Calculated properties

1. Na4Al3Ge3O14N in Cc, monoclinic: r2SCAN net magnetic moment 0.00 μB/atom
2. Ta7N9 in Immm, orthorhombic: r2SCAN net magnetic moment 0.00 μB/atom
3. Ag3Ge5As4P2 in I-42m: r2SCAN net magnetic moment 0.00 μB/atom
4. Li2TiN2 in Ibca: r2SCAN net magnetic moment 0.00 μB/atom